DFT results

## tetragonal Au2HfCa in P4/mmm, No. 123
r²SCAN results
interband ε2 (3 eV): 7.8
interband ε2 (5 eV): 7.7

## Fr2MgTe2 in Ibam
r2SCAN+rVV10 results
electron mass (along c): 0.22 m_e
electron mass (along a): 0.22 m_e
electron mass (along b): 0.24 m_e

## KAl3Si3O10(OH)2 in Cc
HSE06 results
calculated band gap: 6.70 eV

## monoclinic Zr2Lu2O7 in C2/m, No. 12
HSE06 results
calculated least direct gap: 5.94 eV
calculated band gap with spin-orbit coupling: 5.81 eV
calculated least direct gap with spin-orbit coupling: 5.92 eV

## cubic TiHf3N4 in Pm-3m, No. 221
r²SCAN results
interband ε2 (3 eV): 1.2
interband ε2 (5 eV): 3.7

## hexagonal In2TlMg3La3 in P-62m, No. 189
r²SCAN results
states at Fermi level with spin-orbit coupling: 0.14 per eV per atom

## orthorhombic AlPdPt2 in Fmmm, No. 69
r²SCAN results
states at the Fermi level: 0.52 per eV per atom

## K(H3PO4)(H2PO4) in P21/c
r²SCAN results
field gradient Vzz (K): -1.87 ×10²¹ V/m²
field gradient's asymmetry (K): 0.97
quadrupole coupling size (K): 2.72 MHz
highest NQR line (K): 1.56 MHz

## triclinic K2CsB4PO10 in P-1, No. 2
r²SCAN results
energy above hull: 0.0 meV/atom
cohesive energy: 5.83 eV/atom
density: 2.98 g/cm³

## tetragonal ZnPt14Mo in P4/mmm, No. 123
r²SCAN results
states at the Fermi level: 1.00 per eV per atom

## cubic AlTlFr2Cl6 in Fm-3m, No. 225
r2SCAN+rVV10 results
energy above hull: 9 meV/atom
density: 4.81 g/cm³
formation energy with spin-orbit coupling: -1.942 eV/atom

## tetragonal ZrErSb in I4/mmm, No. 139, Mössbauer signal from 121Sb nuclei
r²SCAN results
isomer shift against InSb (Sb): 2.16 mm/s
quadrupole coupling (Sb): -0.87 mm/s
field gradient Vzz (Sb): 1.99 ×10²¹ V/m²
field gradient's asymmetry (Sb): 0.00